First-principles data

PBEsol on r²SCAN geometries gives Y dissolved in TaN (space group P-6m2) (rich limits set by the pure elements or spontaneous vacancies, ignoring other compounds) (remark: the same calculation in r2SCAN missed its lab check) an activation energy for Ta-vacancy-mediated diffusion at equilibrium under Ta-rich conditions, referenced to the most stable site of 6.70 eV and a Q (V_Ta mechanism, equilibrium, N-rich, from the most stable site) of 4.03 eV.

optB86b-vdW on r²SCAN geometries predicts that V dissolved in Ta2C (space group P-3m1) (rich limits set by the pure elements or spontaneous vacancies, ignoring other compounds) (remark: the same calculation in r2SCAN missed its lab check) has an activation energy for Ta-vacancy-mediated diffusion at equilibrium under Ta-rich conditions, referenced to the most stable site of 8.51 eV and a Q (V_Ta mechanism, equilibrium, C-rich, from the most stable site) of 7.52 eV.

optB86b-vdW on r²SCAN geometries gives La dissolved in TaC (space group Fm-3m) (rich limits set by the pure elements or spontaneous vacancies, ignoring other compounds) (remark: the same calculation in r2SCAN missed its lab check) an activation energy for Ta-vacancy-mediated diffusion at equilibrium under Ta-rich conditions, referenced to the most stable site of 8.09 eV and a Q (V_Ta mechanism, equilibrium, C-rich, from the most stable site) of 7.49 eV.